DFT results

crystal, system, functional, remark, local density of states at the Fermi energy in cation plane 1 [per eV per cation], local density of states at the Fermi energy in cation plane 2 [per eV per cation], local density of states at the Fermi energy in cation plane 3 [per eV per cation], local density of states at the Fermi energy in cation plane 4 [per eV per cation], local density of states at the Fermi energy in cation plane 5 [per eV per cation], local density of states at the Fermi energy in cation plane 6 [per eV per cation]
wurtzite-phase AlN(0001) capacitor with SrO-terminated SrMoO₃(001) top and bottom electrodes shorted together, "8 cation planes thick, cubic perovskite SrMoO3 strained to fit the film, single domain, planes counted from the interface that the polarization points away from", r²SCAN+rVV10, not checked against measurements; an electrode reconstructed; an interface reacted, 0.00020, 4.1e-05, 9.3e-06, 2.3e-05, 0.00029, 0.0012